DFT results

DFT-r2SCAN predicts that Pr5Si3 (I4/mcm) has a bulk modulus of 59 GPa.

DFT-r2SCAN predicts that NASICON-type NaZr2(AsO4)3 has a bulk modulus of 83 GPa.

r2SCAN+U gives AlCrIrO6 (#102) a bulk modulus of 242 GPa.

DFT-r2SCAN predicts that Nb2FePdSn2 (I-42d) has a bulk modulus of 160 GPa.

DFT-r2SCAN predicts that Cu2GaAl2 (#59) has a bulk modulus of 112 GPa.

DFT-r2SCAN gives double perovskite LiLa2ReO6 a bulk modulus of 106 GPa.

DFT-r2SCAN predicts that La2NiPt4Si3 (P-4m2) has a bulk modulus of 152 GPa.

DFT-r2SCAN predicts that LaCoGa2 (#65) has a bulk modulus of 84 GPa.

DFT-r2SCAN gives Sc5Pd4Ga (P4/mmm) a bulk modulus of 113 GPa.

r2SCAN+rVV10 predicts that C6H18I4N2Pb (P21/c) has a bulk modulus of 15 GPa.

DFT-r2SCAN gives YScIrO6 (P-31c) a bulk modulus of 154 GPa.

DFT-r2SCAN predicts that Y2Au4InAl3 (#115) has a bulk modulus of 107 GPa.